Computed values

* AlGaSe3 in Cmc21, No. 36, freestanding sheet, 3 monolayers: LDA ionization energy 6.17 eV
* MoCuO4-III, (100) facet, 4.6 Å thick film: PBEsol (remark: not the ground state) ionization energy 5.10 eV